compound & space group & system & method & remark & conduction-band effective mass [m_e] \\
\hline
rhombohedral AlB5N6 & R32, #155 & [11-20] axis strained uniaxially by -1.6% & GFN1-xTB (tight binding) & doubtful: it relaxed to a cell whose proportions differ from the given one's by over 8% & 1.12 \\
Sn2Ge2P2IBr & - & 2D form, both in-plane lattice constants changed by +0.75% & DFT-PBE & doubtful: the k-points may have missed a band edge, or a crossing of bands & 0.33 \\
HfZrS4 & - & sheet, +0.8% uniaxial strain along a shortest lattice vector & DFT-PBEsol & doubtful & 0.39 \\
rhombohedral GaAlO3 & R3m, #160 & (11-20) biaxial strain, ε = -1.6% & DFT-PBEsol & - & 0.29 \\
Mo3S5Te & - & 2D form, both in-plane lattice constants changed by +0.5% & DFT-PBEsol & doubtful & 0.72 \\
YGa3O6 & R3 & -3% biaxial strain in the (0001) plane, other dimensions held & DFT-PBE & - & 0.30 \\
Rb2TaNbO6 & Pmm2 & - & DFT-PBEsol & - & 0.49 \\
orthorhombic CaCdAsI & Pmm2, #25 & using the CaMgAsI cell parameters & DFT-PBE & - & 0.21 \\